DFT results

β-Si3N4(0001) with 6.0 NH2 and 6.0 NH per nm², band of the twist of NH2 bonded to two Si (mixed with the Mo-N stretch of N bonded to Mo and Si; Si-N stretch of N bonded to Mo and Si; the lower in wavenumber of 2 such; one mode per cell) at the reacting site after the step N-H* + MoF6 → N-MoF5* + HF, 1.5 nm² cell | r²SCAN+rVV10 (remark: the product may have lower forms) | share of the assigned vibration in the band: 29 %
H-passivated Si(001)-2×1, reaction SnCl2(g) + H* → SnHCl2* (insertion in a surface bond) at a surface Si atom, A_cell = 2.36 nm² | RPBE//r²SCAN+rVV10 (remark: not checked against measurements) | adsorption energy prior to reaction (negative values indicate binding): 0.32 eV | reaction energy ΔEr with respect to the isolated reactants: 0.32 eV
gas-phase reaction BH2(SiH3) → BH2 + SiH3 | a collision-limit estimate on ωB97M(2)//PBE0-D3(BJ) (remark: not checked against measurements) | log10 of the upper limit to the high-pressure-limit rate constant (s⁻¹) at 200 °C: -22.3 | log10 of the upper limit to the high-pressure-limit rate constant (s⁻¹) at 300 °C: -15.4 | log10 of the upper limit to the high-pressure-limit rate constant (s⁻¹) at 400 °C: -10.5
amorphous In-Ga-Zn oxide (In:Ga:Zn = 2:3:1), In atom (bonded to 6 O; 3.75 Å from the defect) at interstitial H (charge -1; as H on metal; nearest metals In at 1.8 Å, Ga at 1.8 Å, Zn at 2.8 Å, Ga at 3.0 Å and In at 3.1 Å) | r²SCAN (remark: not checked against measurements; a learned potential made the glass; usually not the lowest form at this charge; without the cell's charged background, about 0.2 eV higher per unit of positive charge; with the core hole its sign may differ) | initial-state In 1s core-level binding energy shift relative to the In average in the defect-free film: -0.45 eV | defect-induced initial-state shift in the In 1s binding energy of the same atom: -0.11 eV